DFT results

At the HSE06 + Boltzmann transport with a constant mean free path level, Ge3Zr5 [P6_3/mcm] (r2SCAN structure) (remark: the same calculation in r2SCAN missed its lab check) shows a weak-field ordinary Hall coefficient at 295 K with the magnetic field along the a axis of -0.286 ×10⁻¹⁰ m³/C, an ordinary Hall resistivity per unit field ρ_H/B at 295 K for weak B along c (negative for electron-like conduction) of 14.9 ×10⁻¹⁰ m³/C and a low-field ordinary Hall constant at 295 K, averaged over field directions (positive if hole-like) of 4.79 ×10⁻¹⁰ m³/C.

According to rev-vdW-DF2, the surface reaction CH3NH2_ads → CH3_ads + NH2_ads on Mo3Si(110), Si termination (remark: not checked against measurements) has a reaction energy with each species adsorbed separately of -0.45 eV.

At the DD-r2SCAN level, H_i in wurtzite AlN [P6_3mc] (net spin 0 μB at charge +1 and 1 μB at charge 0, in a metastable form at charge +1) (remark: one charge is never the lowest (negative U); such values missed their lab check) shows a vertical electron photoionization energy of the defect in charge state 0 of 5.98 eV and a classical (Franck-Condon) emission energy for radiative hole capture at charge 0 of 0.67 eV.

According to r2SCAN-D4//ωB97X-D3(BJ), the gas-phase dissociative electron attachment e⁻ + GaMeF2 → GaMeF + F⁻ (remark: not checked against measurements) has an E_th (thermochemical, 0 K) of 2.12 eV.

According to optB88-vdW//rev-vdW-DF2, the reaction CHCHCHCHCHC* → CHCHCHCHC* + CH* on Al-terminated γ-TiAl(110) (remark: the same calculation in rev-vdW-DF2 missed its lab check) has an energy barrier for the surface reaction from the adsorbed initial state of 0.61 eV.

According to r2SCAN+rVV10, the reaction RuCpEt(CO)2 → C9H9O2Ru* + H* (by C-H scission; RuCpEt(CO)2 = dicarbonyl(cyclopentadienyl)(ethyl)ruthenium) on bare Mo(110) (1.12 nm² cell) (remark: not checked against measurements) has a reaction energy from the separated reactants to the adsorbed products of -5.01 eV.

According to transition-state theory on optB88-vdW//r2SCAN+rVV10, dichlorodimethylsilane adsorbed on bare Ru(0001) (1.01 nm² cell, gas at 10 Pa) (remark: not checked against measurements) has a log10 of the equilibrium fractional coverage by the intact molecule at 250 °C, ignoring reactions of -5.9.

According to PBE0-D3(BJ)/SMD//B3LYP-D4, HCl + Ge(OH)3(OGeF2(OH)) → GeF2Cl(OH) + Ge(OH)4 (in water) (undissociated molecules at 1 mol/L in pure water, no explicit solvent) (remark: checked against only a few measurements) has a free-energy change ΔG from reactants to products at 25 °C of -26.9 kJ mol⁻¹.

At the r2SCAN level, HfO2 (polar orthorhombic Pca2₁) doped with Er on 6.25% of the cation sublattice and charge-balanced by vacancies on 1.56% of O sites ((111) film at +2% biaxial strain, one quasi-random Hf30Er2O63 cell, single domain, axis 1 the long one and 3 along the polarization as counted from fluorite) (remark: not checked against measurements) shows an effective thin-film piezoelectric coefficient d33,f (substrate-clamped, along the surface normal) of -0.24 pm/V.

According to r2SCAN, Mo_i in baddeleyite-type HfO2 (net spin 1 μB at charge +1 and 0 μB at charge 0) (remark: the spin is unsure; such values missed their lab check) has a relaxation energy in charge state +1, from the equilibrium geometry of charge state 0 of 0.81 eV, a Huang–Rhys S of the final charge state +1 after a vertical transition at the geometry of charge state 0 of 24, a ħω_eff, charge state q = +1, along the +1/0 configuration coordinate of 26 meV, a relaxation energy in charge state 0, from the equilibrium geometry of charge state +1 of 0.75 eV, a Huang–Rhys S of the final charge state 0 after a vertical transition at the geometry of charge state +1 of 22 and a ħω_eff, charge state q = 0, along the +1/0 configuration coordinate of 25 meV.

At the RPBE on r2SCAN geometries level, Ru_C in CW2 [P-31m] (the lowest of the inequivalent sites, rich limits set by the pure elements or spontaneous vacancies, ignoring other compounds) (remark: not checked against measurements) shows an E_sol(Ru), W-rich, μ_Ru = E_bulk(Ru) of 4.32 eV and an E_sol(Ru), C-rich, μ_Ru = E_bulk(Ru) of 4.43 eV.

According to PBE0-D3(BJ)/SMD//B3LYP-D4, the aqueous cleavage of the Ge-Ge bond of Ge(GeH3)2(OH)-GeH3 (a cluster model of germanium) by F⁻ (3 further explicit waters, etchant at 1 mol/L, direct path with no adduct) (remark: this method missed its lab check; the change with temperature is unreliable; ωB97M-V's barriers for Ge and SiGe are far above those from measured etch rates) has a per-bond log10 TST rate (rate in s⁻¹) for 1 M etchant at T = 80 °C of -7.8.

According to r2SCAN, Ca/Ti co-substituted wurtzite AlN with cation-site fractions of 25% Ca and 25% Ti (stress-free, one quasi-random Al24Ca12Ti12N48 cell, single domain) (remark: not checked against measurements) has a piezoelectric stress coefficient e33 of 1.73 C/m², a piezoelectric stress coefficient e31 of -0.52 C/m², a piezoelectric stress coefficient e15 of -0.26 C/m² and an e31,f of -1.51 C/m².

According to r2SCAN, interstitial C at the coincidence interface of Si-terminated NiSi2(111) with Ti-terminated TiN(111) (one solute atom per 0.88 nm², matched at 7:12 surface cells, rotated by 10.9°, TiN strained by -2.8% and -2.8%) (remark: not checked against measurements; an idealized interface, with no sites tried inside the TiN; the conductor would break within itself first) has an E_FS^seg, bulk NiSi2 interstitial site to TiN fracture surface (negative if bound) of -3.37 eV.

According to transition-state theory on r2SCAN+rVV10, a single Ir adatom on Ir(111) with Cu in a quarter of its top layer (remark: not checked against measurements; the added element's arrangement is assumed; the prefactor is assumed, and may be tenfold off) has an adatom-surface atom exchange rate per path at 25 °C of 5.3e-11 s⁻¹, an adatom-surface atom exchange rate per path at 100 °C of 2e-06 s⁻¹, an adatom-surface atom exchange rate per path at 250 °C of 0.32 s⁻¹ and an adatom-surface atom exchange rate per path at 400 °C of 240 s⁻¹.

According to B3LYP-D4/C-PCM with no outer waters, [Zn(HPO4)(H2O)5] (solvent: water) (octahedral, singlet, ligand bound by 1 phosphoryl O, protonated at phosphoryl O; ligand, in any protonation state: phosphate) has a highest ν_harm of 3829 1/cm.

At the B3LYP-D4/C-PCM level, the second transition state for Si–Sn bond breaking in SiGeSn wet etching by aqueous F⁻ (cluster model Si(OH)3-SnH3) (3 further explicit waters, etchant at 1 mol/L, associative path; at this point: Si-Sn breaks) shows a silicon–tin separation along the bond to the leaving group of 3.032 Å and an imaginary frequency magnitude of 84 1/cm.

According to PBE0-D3(BJ)//ωB97X-D3(BJ), the product complex (PC) of Si(CH3)3(OCH3)(g) + Si(O)(OSiH3)3(g) → Si(CH3)3(OCH2)(g) + Si(OH)(OSiH3)3(g) (doublet; second reactant: a molecular model of a non-bridging oxygen, which is an Si-O radical; surface modeled: silica) (remark: not checked against measurements) has a H_rel (298 K, separated reactants as zero) of -146.8 kJ mol⁻¹.

At the r2SCAN-D4/SMD//B3LYP-D4 level, the aqueous reaction HF + H8F2O5Si5 (SMILES F[Si]1(F)O[SiH2]O[SiH2]O[SiH2]O[SiH2]O1) → SiF3(OSiH2OSiH2OSiH2OSiH2OH) (undissociated molecules at 1 mol/L in pure water, no explicit solvent) (remark: checked against only a few measurements; the continuum hydrates HF too weakly) shows a free-energy change ΔG from reactants to products at 25 °C of 0.6 kJ mol⁻¹.

At the r2SCAN+rVV10 level, a freestanding anatase-phase (I41/amd) TiO2 nanosheet with (001) faces and 6 cation layers (in-plane lattice relaxed, with areas as cut, bare) (remark: not checked against measurements) shows a mean cation Bader charge Q_B in cation layer 1 from the surface, averaged over the upper and lower faces of 2.31 e, a mean cation Bader charge Q_B in cation layer 2 from the surface, averaged over the upper and lower faces of 2.34 e and a mean cation Bader charge Q_B in cation layer 3 from the surface, averaged over the upper and lower faces of 2.34 e.

At the RPBE//rev-vdW-DF2 level, AlH2I(ads) on RuAl(100) with Al termination (remark: the same calculation in rev-vdW-DF2 missed its lab check on binding energies) shows a harmonic Gibbs free energy of adsorption at 10 Pa and 200 °C of -0.63 eV, a harmonic Gibbs free energy of adsorption at 10 Pa and 300 °C of -0.36 eV and a harmonic Gibbs free energy of adsorption at 10 Pa and 400 °C of -0.08 eV.

According to PBEsol, BaTiO3 crystallized in a perovskite lattice ((001) film at 0% biaxial strain, space group R3m, pseudocubic axes a ≤ b) (remark: not checked against measurements; the cell is polar, so this may be a frozen ferroelectric's response) has a polarization estimated from nominal ionic charges of 22.7 μC/cm2.

At the CCSD(T)//ωB97X-D3(BJ) level, gaseous Ta(NtBu)H2 (name: (tert-butylimido)dihydridotantalum) (remark: not checked against measurements) shows a vertical ionisation energy (VIE) of 7.25 eV, a first adiabatic ionization energy of 6.91 eV and a vertical electron affinity (VEA) of 0.69 eV.

According to HSE06 + Boltzmann transport with a constant mean free path, CuHf5Pb3 [P6_3/mcm] (r2SCAN structure) (remark: not checked against measurements) has a three-axis average of the transverse orbital MR at a field-mean free path product of 100 T nm of 3.6 %, a three-axis average of the transverse orbital MR at a field-mean free path product of 1000 T nm of 59 %, a longitudinal orbital MR (three-axis average, field × mean free path = 100 T nm) of 1.9 % and a longitudinal orbital MR (three-axis average, field × mean free path = 1000 T nm) of 24 %.